Computed values

At the r2SCAN level, TaZr3C2N2 (Cmmm) shows a dimensionless electron–phonon coupling λ$_{el}$-ph of 0.687 and an electron mean free path (EMFP) at room temperature of 5.218 nm.